Calculated properties

When Al2BaB2O7 [R32, #155] is calculated with r2SCAN meta-GGA, the energy of formation is -3.11 eV per atom.